First-principles data

Crystal & Theory & Remark & Static relative permittivity \\
\hline
amorphous La$_{0.54}$Hf$_{0.46}$O$_{0.99}$N$_{0.49}$ & r²SCAN & a learned potential made the glass & 22.925 \\
amorphous Se$_{73}$Ge$_{16}$As$_{11}$ & r²SCAN & a learned potential made the glass & 8.876 \\